Within r²SCAN on r²SCAN+rVV10 geometries, a surface O atom (bonded to 3 La, and to Zr of the adsorbate; 0.3 Å below the adsorbate-free surface's top heavy atom) beside the adsorbed product of the step O-Zr(NEtMe)3* + H2O → O-Zr(NEtMe)2(OH)* + HNEtMe (earlier: Zr(NEtMe)4 binds at O-H and loses NEtMe as HNEtMe) on hydroxylated hexagonal La2O3(0001), with 10.0 OH per nm² (coverage 0.83 per nm²) (remark: one of several forms of this termination; the surface is metastable, as it has a lower form; the product may have lower forms; a little less sure, as it converged slowly) is found to have a Bader charge of O (with the core hole, counting its charge) of -0.80 e.
The Al–La complex (Al_{Hf}–La_{Hf}) in m-hafnium dioxide (defect charge of -2) was studied in r2SCAN, where its Bader charge of O (one atom 1.0 Å from the defect's centre) equals -1.43 e, its Bader charge of O (one atom 2.0 Å from the defect's centre) equals -1.39 e, its Bader charge of O (one atom 2.3 Å from the defect's centre) equals -1.40 e, its Bader charge of O (one atom 2.6 Å from the defect's centre) equals -1.34 e, its Bader charge of Hf (one atom 2.9 Å from the defect's centre) equals 2.62 e and its Bader charge of Hf (one atom 3.0 Å from the defect's centre) equals 2.63 e.
Within r2SCAN, the Al–Ta complex (Al_{Zr}–Ta_{Zr}) in m-zirconium oxide (defect charge of 0) is found to have a Bader charge of O (one atom 3.0 Å from the defect's centre) of -1.39 e, a Bader charge of O (one atom 3.1 Å from the defect's centre, the lower in value of 2 sorts there) of -1.38 e, a Bader charge of O (one atom 3.1 Å from the defect's centre, the higher in value of 2 sorts there) of -1.27 e, a Bader charge of Zr (one atom 3.1 Å from the defect's centre) of 2.67 e, a Bader charge of O (one atom 3.2 Å from the defect's centre) of -1.33 e and a Bader charge of O (one atom 3.7 Å from the defect's centre) of -1.40 e.
Sr on Hf's site next to interstitial H in HfZrO4 in Pc (polar orthorhombic phase, Hf and Zr in alternate (001) planes, charge -1) was studied in r2SCAN, where its Bader charge of O (one atom 1.2 Å from the defect's centre) equals -1.36 e, its Bader charge of O (one atom 2.1 Å from the defect's centre) equals -1.35 e, its Bader charge of O (one atom 2.3 Å from the defect's centre) equals -1.33 e, its Bader charge of O (one atom 2.5 Å from the defect's centre) equals -1.30 e, its Bader charge of Zr (one atom 2.7 Å from the defect's centre) equals 2.65 e and its Bader charge of O (mean over 2 atoms 2.9 Å from the defect's centre) equals -1.33 e.
A surface O atom (bonded to 2 Si, and to Hf of the adsorbate; 0.5 Å below the adsorbate-free surface's top heavy atom) beside intact adsorbed Hf(OMe)4 on a-SiO2 (4.1 F/nm²) (coverage 0.69 × 10¹⁴ cm⁻²) was studied in r²SCAN on r²SCAN+rVV10 geometries (remark: one small patch, and a learned potential made the glass; the surface is metastable, as it has a lower form; at best metastable, as a reacted form is lower), where its Bader charge of O (ground state) equals -1.57 e and its Bader charge of O (with the core hole, counting its charge) equals -0.91 e.
The Mg–Sn complex (Mg_{In}–Sn_{In}) in cubic indium sesquioxide (0 charge state, on two indium sites, one coordinated by 6 O at 2.13 to 2.23 Å and the other by 6 O at 2.18 Å) was studied in r2SCAN, where its Bader charge of O (mean over 2 atoms 1.4 Å from the defect's centre) equals -1.33 e, its Bader charge of O (one atom 2.6 Å from the defect's centre) equals -1.29 e, its Bader charge of O (one atom 2.7 Å from the defect's centre) equals -1.34 e, its Bader charge of O (mean over 2 atoms 2.8 Å from the defect's centre) equals -1.31 e, its Bader charge of In (mean over 2 atoms 2.9 Å from the defect's centre) equals 1.92 e and its Bader charge of O (one atom 3.1 Å from the defect's centre) equals -1.33 e.
Ni at the Ge position (Ni_{Ge}) in rutile germanium oxide (defect charge of 0) was studied in r2SCAN, where its Bader charge of O (mean over 6 atoms 1.9 Å from the defect's centre) equals -1.13 e, its Bader charge of Ge (mean over 2 atoms 2.9 Å from the defect's centre) equals 2.58 e, its Bader charge of O (mean over 4 atoms 3.4 Å from the defect's centre) equals -1.29 e and its Bader charge of Ge (mean over 3 atoms 3.4 Å from the defect's centre) equals 2.58 e.
The F–Y complex (F_{O}–Y_{Hf}) in hafnium orthosilicate in I41/amd, #141 (charge 0, atom: O with 1 Si at 1.61 Å, 1 Hf at 2.18 Å and 1 Y at 2.21 Å, 2.2 Å from the defect) was studied in r2SCAN, where its Bader charge of O (ground state) equals -1.51 e and its change in the Bader charge of O (from the perfect crystal) equals -0.03 e.
A surface O atom (bonded to 2 Al, and to Al of the adsorbate; accepting an H bond from O; 0.1 Å above the adsorbate-free surface's top heavy atom) beside the adsorbed product of the step O-H* + AlH3(NEtMe2) → O-AlH2(NEtMe2)* + H2 on hydroxyl-terminated α-Al2O3(0001) at a bridging OH coverage of 15.3 nm⁻² (coverage 0.73 × 10¹⁴ cm⁻²) was studied in r²SCAN on r²SCAN+rVV10 geometries (remark: the product may have lower forms), where its Bader charge of O (ground state) equals -1.64 e and its Bader charge of O (with the core hole, counting its charge) equals -0.93 e.
A surface O atom (bonded to H and Zn, and to Al of the adsorbate; 0.6 Å above the adsorbate-free surface's top heavy atom; one of 2 alike) beside intact adsorbed AlCl3 on hydroxylated (0001) slab of wurtzite ZnO (bridging OH: 5.6 nm⁻²) (coverage 0.92 × 10¹⁴ cm⁻²) was studied in r²SCAN on r²SCAN+rVV10 geometries (remark: the slab has an unscreened polarization field; partly dissociated, with a bond stretched by over 18%; at best metastable, as a reacted form is lower; a bond of the surface opens), where its Bader charge of O (ground state) equals -1.44 e and its Bader charge of O (with the core hole, counting its charge) equals -0.90 e.